Computed values

r2SCAN with HSE06 band edges gives the Li_Ca defect in wollastonite (monocalcium silicate) (space group P-1, #2) (site 2i at 0.03 0.25 0.01) (remark: further charges may be stable) a (0/1-) acceptor level above the valence band of 2.02 eV and a (0/1-) acceptor level below the conduction band of 4.64 eV.